crystal & system & theory & remark & energy of adsorption (negative = exothermic) [eV] \\
\hline
HCOOH on the (110) surface of molybdenum precovered with 2.9 (CH$_3$)$_3$CN species per nm² & in-plane cell area 1.75 nm² & r2SCAN+rVV10//rev-vdW-DF2 & the same calculation in rev-vdW-DF2 missed its lab check on clean surfaces & -1.55 \\